{"formula": "ordered Ga0.875Al0.125As", "sg": "F-43m, cubic", "case": "palladium at the aluminum position, an ordered alloy", "xc": "r2SCAN with HSE06 band edges", "remark": "a further charge may be stable", "maximum stable charge state, q_max [e]": 0.00}
{"formula": "MoO2Br2(ads) → MoO2Br(ads) + Br(ads) on Mo(110) at a NH precoverage of 10.7 nm⁻²", "case": "1.12 nm² cell", "xc": "harmonic transition-state theory on r2SCAN+rVV10//rev-vdW-DF2", "remark": "the same calculation in rev-vdW-DF2 missed its lab check on clean surfaces' barriers; the layer rearranges into a higher form than its reference, and a lower one may exist; may be too fast, as any rise to the separated fragments isn't counted", "log₁₀ of the forward rate constant kf (s⁻¹) at 200 °C": 3.3, "log₁₀ of the forward rate constant kf (s⁻¹) at 300 °C": 4.9, "log₁₀ of the forward rate constant kf (s⁻¹) at 400 °C": 6.0}